a parallel bilayer of MoSe2 sliding from AbA BcB to AbA CaC stacking (under a vertical pressure of 8 GPa, sites lettered from the bottom, anions in capitals) was studied in rev-vdW-DF2 (remark: not checked against measurements; sensitive to the choice of valence shells), where its potential energy barrier for sliding one layer over the other equals 67.49 meV per unit cell, its areal sliding energy barrier equals 7.183 meV/Å^2 and its peak interlayer shear stress τ_max equals 1887 MPa. a bilayer of α-In2Se3-type In2S3 (fourfold side down) on α-In2Se3-type In2S3 (fourfold side up) sliding from AcBbA BcCaB to AcBbA CaAbC stacking (sites lettered from the bottom, anions in capitals) was studied in DFT-LDA (remark: not checked against measurements; a layer's own planes slip at some shifts, so it may keep its form only by symmetry; a change to the β form may be easier than sliding), where its potential energy barrier for sliding one layer over the other equals 20.57 meV per unit cell and its areal sliding energy barrier equals 1.624 meV/Å^2. Within r2SCAN+rVV10, a bilayer of α-In2Se3 (fourfold side up) on α-In2Se3 (fourfold side down) sliding from AbBcA BaCcB to AbBcA CbAaC stacking (at +2% biaxial strain, sites lettered from the bottom, anions in capitals) (remark: not checked against measurements; a change to the β form may be easier than sliding) is found to have a potential energy barrier for sliding one layer over the other of 25.37 meV per unit cell and an areal sliding energy barrier of 1.736 meV/Å^2.